Simulation summary

reconstructed a-Al2O3 surface with F, recoil ejection of F from the surface, outermost F atom with 1 F-Al bond to the surface, 8.471 eV recoil along the outward surface normal, 1.11 nm² cell, 0 K, single trajectory by r²SCAN molecular dynamics (remark: a learned potential made the glass) → attractive force drawing F back to the surface after 6 fs 4.13 eV/Å, attractive force drawing F back to the surface after 12.91 fs 3.52 eV/Å, attractive force drawing F back to the surface after 19.71 fs 2.88 eV/Å, attractive force drawing F back to the surface after 29.48 fs 1.78 eV/Å, attractive force drawing F back to the surface after 41.2 fs 1.03 eV/Å, attractive force drawing F back to the surface after 54.76 fs 0.55 eV/Å
bare Al(111) surface, reaction OMe* + H* → MeOH (ligand's removal by adsorbed hydrogen; following MeOH → OMe* + H*), slab model with a 1.10 nm² lateral cell by r²SCAN+rVV10 (remark: not checked against measurements) → energy change of reaction, final state = separated products 1.05 eV, reaction energy ΔE before by-product desorption, products adsorbed 0.49 eV, energy cost of desorbing the gaseous product from the surface 0.56 eV
surface reaction CH3CH2CH* → CH3CH2C* + H* over θ-CuAl2(101) (Al/Cu termination) by r²SCAN+rVV10//rev-vdW-DF2 (remark: the same calculation in rev-vdW-DF2 missed its lab check) → activation energy (Ea) relative to the adsorbed reactant state 1.11 eV
bixbyite indium(III) oxide [Ia-3], Tc_In center, charge +2, spin 1, on the In site with 6 O at a mean 2.19 Å, about C2 symmetry, nucleus: In with 6 O at 2.12 to 2.31 Å, 3.38 Å from the atom with the most spin, mean of 2 alike by DD-PBE0 on HSE06 geometries (remark: the isotropic part lacks core polarization) → isotropic hyperfine coupling constant a_iso for ¹¹⁵In 65.9 MHz, anisotropic ¹¹⁵In hyperfine interaction constant b (A∥ = a + 2b) 2.83 MHz
polar Pca2₁ phase of HfO2 with 6.25 cat.% La and H on 3.12% of anion sites, σ = 0, Hf30La2O62H2 SQS (one configuration), monodomain, direction 1 = longest axis, direction 3 = +P defined from the fluorite structure by LDA (remark: not checked against measurements) → elastic modulus C11 393 GPa, elastic modulus C22 388 GPa, elastic modulus C33 375 GPa, elastic modulus C23 136 GPa, elastic modulus C13 127 GPa, elastic modulus C12 162 GPa
F on O's site in amorphous In-Ga-Zn oxide (In:Ga:Zn = 1:1:4), at an O site originally bonded to Ga at 1.82 Å, Zn at 1.89 Å, Zn at 1.92 Å by r²SCAN (remark: a learned potential made the glass; not checked against measurements; one site in one model) → Fermi level, counted upwards from the conduction band minimum, at which the ion takes two electrons and parts into a neutral O vacancy and a distant ion (charge +1) 0.59 eV
MgO (magnesia) [Fm-3m], (Ga_Mg + Ga_Mg) complex, charge +1, spin 1/2, about C2v symmetry, nucleus: Ga with 6 O at 2.07 to 2.27 Å, part of the defect and with the most spin by HSE (remark: this charge is never the stable one) → ⁶⁹Ga quadrupolar coupling constant CQ -1.41 MHz, quadrupole asymmetry parameter 0.58, Voronoi spin population of the atom 0.373 electrons, l = 0 projected spin population in the atom's PAW sphere 0.367 electrons, atomic p spin population ρp (PAW sphere) 0.015 electrons, d-projected spin magnetization within the atom's PAW sphere -0.003 electrons
SiH3CH3* → SiH2CH3* + H* over Si-terminated tetragonal MoSi2(112) in the presence of 4.0 PF3 per nm², slab area 1.24 × 10⁻¹⁴ cm² per cell by harmonic transition-state theory on RPBE//rev-vdW-DF2 (remark: the layer has a lower arrangement that the search missed; the surface itself rearranges; counts from the reactant's rearranged layer; the top may be too high, as its layer is in a higher form than the reactant's; the search may have missed a lower arrangement of the layer; only an estimate, as no saddle converged) → log10 of the reactive sticking coefficient at 300 °C, neglecting site blocking by the layer -14.8
o-hafnia [Pca2_1], (Al_Hf + H_i) complex, charge -1, spin 1/2, about C1 symmetry, nucleus: H with 1 O at 0.98 Å and 1 Hf at 2.38 Å, part of the defect, 2.74 Å from the atom with the most spin by HSE (remark: this charge is never the stable one; the electron may be partly the host's own) → ¹H isotropic hyperfine coupling constant 20.1 MHz, ¹H dipolar hyperfine coupling T (A∥ = a_iso + 2T) 1.61 MHz, Voronoi spin population of the atom 0.010 electrons, l = 0 projected spin population in the atom's PAW sphere 0.005 electrons
TiSi2 [Cmcm], Cl migration by the interstitial mechanism, on the way Cl takes a site of Si and pushes that atom out, in the slowest direction, along [010] by r²SCAN+rVV10 + harmonic transition-state theory on rescaled r²SCAN geometries and vibrations (remark: not checked against measurements; one hop wasn't confirmed by a DFT saddle, so a barrier may be higher; most of the impurity would be trapped at vacancies, so a measured diffusivity would be lower; reaching this path from the most stable site may cost more) → log10 of the diffusion coefficient in m²/s at 100 °C -25.4, log10 of the diffusion coefficient in m²/s at 400 °C -16.5, log10 of the diffusion coefficient in m²/s at 800 °C -12.5, effective activation energy of diffusivity, −kB d(ln D)/d(1/T), at 400 °C 1.46 eV, log10 D0 (D0 in m²/s, T = 400 °C) -5.6
gaseous TiF3Cl, name: chlorotrifluorotitanium by G0W0@ωB97X-D3(BJ)//ωB97X-D3(BJ) (remark: not checked against measurements) → EB of occupied level 7 (numbered from the HOMO, degenerate levels grouped) 25.1 eV, EB of occupied level 8 (numbered from the HOMO, degenerate levels grouped) 36.8 eV
polar orthorhombic (Pca21) HfO2 with Ca on 3.12% of the cation sites, compensating vacancies on 1.56% of the O sites and uncompensated vacancies on 3.12% of the O sites, stress-free, one quasi-random Hf31CaO61 cell, uniform polarization reversal with oxygen crossing the cation planes, through Pbcm by HSE06 on r²SCAN+rVV10 geometries → calculated energy gap (at the transition state) 1.97 eV
wurtzite ZnO [P63mc], Cu on Zn's site next to S on O's site, charge +2, spin 1/2, about C1 symmetry, nucleus: Cu with 2 O at 1.82 Å, 1 S at 2.18 Å and 2 Zn at 2.59 to 2.72 Å, part of the defect and with the most spin by PBEsol on HSE06 geometries (remark: transition-metal guests' couplings missed their lab check; the orbital term is left out, and may be large) → ⁶³Cu anisotropic hyperfine constant b (A∥ = a + 2b) -136 MHz
lone magnesium adatom on otherwise adsorbate-free β-Mo2N(001) by transition-state theory on RPBE with rev-vdW-DF2's prefactor (remark: the same calculation in r2SCAN+rVV10 missed its lab check on barriers) → site-to-site jump frequency per path along the easiest direction at 25 °C 2.3e+07 s⁻¹, site-to-site jump frequency per path along the easiest direction at 100 °C 2.7e+08 s⁻¹, site-to-site jump frequency per path along the easiest direction at 250 °C 4.7e+09 s⁻¹, site-to-site jump frequency per path along the easiest direction at 400 °C 2.2e+10 s⁻¹
In-Ga-Zn oxide (amorphous, 1:2:1 metal atomic ratio), O atom (bonded to 1 Ga and 2 Zn at 1.84 to 1.92 Å), undefected host, quenched structure no. 8 by HSE06 on r²SCAN geometries (remark: such values missed their lab check; a learned potential made the glass) → ¹⁷O C_Q 4.92 MHz
GaAs [F-43m], Ge on As's site at the perfect screw dislocation, Burgers vector 1/2⟨110⟩, line along ⟨110⟩, core structure: glide set, reconstructed with a double period, one defect per 16.0 Å of line by HSE06 on r²SCAN geometries (remark: the same calculation in r2SCAN missed its lab check in Si) → dislocation binding energy of the defect with charge -1, positive if attractive 0.55 eV
In-Ga-Zn oxide (amorphous, 1:1:2 metal atomic ratio), O atom (bonded to 2 In and 2 Zn; 2.83 Å from the defect) at an O vacancy holding one H (charge -1; as H on metal; the missing O was bonded to 1 Ga and 2 Zn; nearest metals Zn at 1.6 Å, Ga at 1.7 Å, Zn at 2.1 Å, Zn at 3.2 Å and Ga at 3.3 Å) by r²SCAN (remark: not checked against measurements; a learned potential made the glass; it may ionize in a larger cell; metals trap two of the electrons, and in HSE06 such forms are almost never as stable as charge +1; without the cell's charged background, about 0.2 eV higher per unit of positive charge; with the core hole its sign may differ) → initial-state O 1s core-level shift (CLS) from the mean O binding energy in the defect-free film -0.23 eV, initial-state ΔBE(O 1s) vs. the same atom without the defect -0.07 eV
Zr on Mo's site beside O on S's site in free-standing monolayer 2H-MoS2 by rev-vdW-DF2 → ground-state charge for electron chemical potential at midgap -1 e
silicon-germanium bond oxidation by an aqueous etchant of H2O2 plus NH3 in the Si(GeH3)2(OH)-GeH3 cluster used to model SiGe, 1 mol dm⁻³ preassociated etchant, 3 further water molecules treated explicitly, oxidation in more than one elementary step by ωB97M-V/C-PCM//B3LYP-D4 (remark: this method missed its lab check) → free energy of the pre-reaction complex with respect to the isolated reactants at 25 °C 17.1 kJ mol⁻¹, free energy of the Si–O bond-forming transition state TS1 relative to the isolated reactants at 25 °C 73.2 kJ mol⁻¹, Gibbs free energy change for forming the intermediate adduct from the separated reactants at 25 °C 30.3 kJ mol⁻¹, ΔG(TS2) vs. separated reactants (Ge–O forming, Si–Ge and O–O breaking, H transfer, 25 °C) 58.1 kJ mol⁻¹, relative Gibbs energy of the post-reaction complex (25 °C, separated reactants as zero) -415.9 kJ mol⁻¹
clean (110)-oriented InAs surface, reaction PH3(g) → PH2* + H* (dissociative adsorption; PH2 goes to the In atom and H to the As atom) at two bonded surface atoms (bare In and bare As), slab model with a 1.57 nm² lateral cell by transition-state theory on RPBE//r²SCAN+rVV10 (remark: r2SCAN+rVV10 missed its lab check on barriers) → common logarithm of the barrier-crossing frequency per free site, in s⁻¹, from the gas at 1 Torr and 400 °C -6.3, common logarithm of the barrier-crossing frequency per free site, in s⁻¹, from the gas at 1 Torr and 550 °C -4.6, common logarithm of the barrier-crossing frequency per free site, in s⁻¹, from the gas at 1 Torr and 700 °C -3.4
ferroelectric o-phase (Pca21) Hf0.5Zr0.5O2 (001) layer between two grounded N-terminated TiN (111) contacts, single-domain ordered alloy with 8 cation layers, abrupt contacts to rock-salt TiN strained to the film's lattice, zero of polarization at cubic fluorite, polarized away from the top contact, where 1/2 H is added per outermost cation by LDA on r²SCAN+rVV10 geometries (remark: not checked against measurements; an electrode reconstructed; an electrode reconstructed in the reference capacitor) → top-interface n-type SBH change from its stoichiometric value -0.65 eV
bare Rh(111) surface, band of the C-H stretch of CH3 bonded to C (the lower in wavenumber of 2 such; one mode per cell) at the reacting site before the step Et* + H* → C2H6 (earlier: C2H6 dissociates at a bond to H), computational cell 1.0 nm² in area by r²SCAN+rVV10 → avg. bond length (stretching bonds) 1.115 Å, Cartesian interatomic force constant along the bond 23.8 eV/Å²
SiHCl2 adsorbed on the Si-terminated NbSi2(10-12) surface pre-covered by 6.5 Br nm⁻², slab area 1.53 × 10⁻¹⁴ cm² per cell by optB88-vdW//rev-vdW-DF2 (remark: the same calculation in rev-vdW-DF2 missed its lab check on clean surfaces; the surface itself rearranges) → energy of formation from HCl(g), SiH4(g) and H2(g) -1.44 eV, E_ads − E_ads(clean surface), positive if weaker 1.06 eV
TiC [Fm-3m], interstitial Ar, another low site, Ar takes a site of C and pushes that atom out, Ar next to 6 Ti and 12 C, host C displaced off the lattice sites, 0.04 Å from the nearest ideal C site by r²SCAN (remark: rough, from a coarse k-mesh) → relaxation volume ΔV_rel 19.2 Å^3